compound, case, method, remark, result
"interstitial H near the SiO2/Si0.75Ge0.25(110) interface, with the Si0.75Ge0.25 strained to Si", "8.5 Å into the Si0.75Ge0.25 from interface 2, bonded to 2 Si at charge +1, bonded to 1 Si at charge -1", DFT-HSE06, one site in one model; this method missed its lab check, "(+1/-1) charge transition level above the VBM of Si0.75Ge0.25 0.47 eV; CTL (+1/-1) depth below the Si0.75Ge0.25 CBM 0.42 eV; thermodynamic charge-state transition energy (+1/-1) measured from the valence band top of amorphous SiO2 4.32 eV; E_C − E_t (+1/-1, a-SiO2) 3.15 eV"
SiI3N(C(CH3)(NCH(CH3)2))(CH(CH3)2) on the Co/Si-terminated CoSi2(110) surface, -, detailed balance with unit sticking on optB88-vdW//rev-vdW-DF2, "the same calculation in rev-vdW-DF2 missed its lab check on binding energies; a lower, chelated state may have been missed", base-10 logarithm of the desorption rate constant in s⁻¹ at 200 °C 7.8; base-10 logarithm of the desorption rate constant in s⁻¹ at 300 °C 9.7; base-10 logarithm of the desorption rate constant in s⁻¹ at 400 °C 11.0